Task: estimate the r2SCAN, of the electrons alone, at long wavelengths result for KTa3O5F6 (P-6).
Answer: index of refraction 1.666 and birefringence δ 0.355

Task: estimate the r2SCAN, of the electrons alone, at long wavelengths result for Tl4CaF6 (R-3).
Answer: index of refraction 1.767 and birefringence δ 0.014

Task: estimate the r2SCAN, of the electrons alone, at long wavelengths result for Cs4Na3Ac7O14 (R3m).
Answer: index of refraction 1.906 and birefringence δ 0.116

Task: estimate the r2SCAN, of the electrons alone, at long wavelengths result for MgCdZnP2 (P2/m).
Answer: index of refraction 3.361 and birefringence δ 0.063

Task: estimate the r2SCAN, of the electrons alone, at long wavelengths result for Pb2PoSe (R-3m).
Answer: index of refraction 4.880 and birefringence δ 0.121

Task: estimate the r2SCAN, of the electrons alone, at long wavelengths result for SmBiV2O8 (I-4).
Answer: index of refraction 2.343 and birefringence δ 0.143

Task: estimate the r2SCAN, of the electrons alone result for Hf2N2Se (Immm).
Answer: index of refraction 2.737 and birefringence δ 0.459

Task: estimate the r2SCAN, of the electrons alone, at long wavelengths result for Re3SnAs6 (Cmce).
Answer: index of refraction 4.759 and birefringence δ 0.048

Q: What does PBEsol, of the electrons alone, at long wavelengths give for KTaB2O6 (Pmc2_1)?
A: The index of refraction is 1.825 and the birefringence δ is 0.077.

Task: estimate the r2SCAN, of the electrons alone, at long wavelengths result for NaCaVO4 (Cmcm).
Answer: index of refraction 1.774 and birefringence δ 0.027

Task: estimate the r2SCAN, of the electrons alone, at long wavelengths result for K3NaCl4 (Pm-3m).
Answer: index of refraction 1.510 and birefringence δ 0.000

Q: What does r2SCAN, of the electrons alone, at long wavelengths give for K2ScReO6 (Fm-3m)?
A: The index of refraction is 2.252 and the birefringence δ is 0.000.